According to BEEF-vdW on rescaled rev-vdW-DF2 geometries, out-diffusion of boron at the (100) face of copper (areal density 1.7 B atoms/nm², from the strongest binding site no more than 2.15 Å below the surface to the strongest one on it) (remark: not checked against measurements; a host atom moved far off its site; metastable, as a structure with a displaced host atom lies lower) has an overall barrier (without zero-point energy) of 0.17 eV.